Calculated properties

LAK on r2SCAN geometries run on low-density amorphous InGaZnO₄ (5.53 g/cm³), H atom (neighbours Ga at 1.54 Å (which has 3 O); nearest O at 2.86 and 2.86 Å) at an O vacancy holding one H (charge -1; as H on metal; the missing O was bonded to 3 In and 1 Ga; nearest metals Ga at 1.9 Å, In at 2.6 Å, In at 2.7 Å, In at 3.1 Å and Ga at 3.2 Å) (remark: such values missed their lab check, which had only other elements; a learned potential made the glass; metals trap two of the electrons, and in HSE06 such forms are almost never as stable as charge +1; includes a lasting rearrangement of the glass) finished: quadrupole coupling C_Q of ²H = 0.081 MHz, field-gradient asymmetry η = 0.04
r2SCAN ΔSCF on HSE06 geometries run on HfO₂/SiO₂ on strained Si₀.₇₅Ge₀.₂₅(001) with the in-plane lattice constant of Si, Si atom (bonded to 4 Si at 2.36 to 2.37 Å; 7.3 Å into the Si0.75Ge0.25 from the Si0.75Ge0.25/SiO2 interface at the channel's lower face) in a stack (remark: atoms' shifts narrowly missed their lab check; one small model of the interface; the alloy is an ordered stand-in; the frozen core made Si's shifts 12% too large in test molecules) finished: core-level Si 2p binding-energy shift (relative to the mean line inside the Si0.75Ge0.25) = 0.03 eV
rev-vdW-DF2 run on N₂(a) → 2 N(a) step on an Al₃Ta(110) slab with Al termination (remark: this method missed its lab check) finished: activation barrier from the adsorbed reactant = 0.18 eV, energy of the transition state relative to the gas-phase reactant = 0.07 eV
DFT-r2SCAN run on 4H-silicon carbide, Cᵢ-Cᵢ complex, 4H polytype, charge +2, Cs symmetry, local vibrational mode: the 2nd highest of 4 finished: isotope shift of the harmonic wavenumber (¹³C in place of ¹²C at both of the defect's C) = -25.3 cm-1
one-shot HSE06 on r2SCAN+rVV10 orbitals and geometries run on 6-cation-layer α-Al₂O₃(112̄0) slab (corundum, R3̄c) in vacuum, hkl in the 4.8 × 4.8 × 13.0 Å cell setting, NH-for-O substitution at 2 per 36 Å² on each face (remark: not checked against measurements) finished: surface energy (mean of both faces, relative to the crystal and free NH3 and H2O at 0 K) = 2.81 J/m², energy relative to the bulk α (corundum, R-3c) phase and free NH3 and H2O at 0 K = 518.7 meV per cation, energy change from the bare film (per O replaced by NH, taking up NH3 and giving off H2O, negative if favorable) = 0.753 eV
DFT-r2SCAN run on F-covered α-cristobalite SiO₂(101) (4.9 F atoms/nm²), recoil ejection of O from the surface, O atom 1.42 Å below the topmost atom, with 2 O-Si bonds to the surface, recoil along the outward surface normal, 1.63 nm² cell, 0 K finished: mean length of its O-Si bonds to the surface (before the kick) = 1.61 Å, Bader charge of the kicked O (before the kick) = -1.61 e, mean Bader charge of the Si bonded to it (before the kick) = 3.24 e
TASK run on H_i point defect near the interface of a-SiO₂ on a-InGaZnO₄, 5.7 Å from interface 1 in a-SiO₂, bonded to 1 O for q = +1 and to 1 Si for q = -1 (remark: one site in one model; shallow levels aren't counted; its depth differs with its charge) finished: stable charge across the gap of amorphous InGaZnO4 = 1 e
PBE0-D3(BJ) run on gas-phase reaction Nb(NtBu)(NEt2)3 → Nb(NtBu)H(NEt2)2 + EtN=CHMe (remark: not checked against measurements) finished: reaction enthalpy at 298 K = 169.4 kJ/mol, reaction entropy at 298 K and 1 bar = 196 J/(mol K)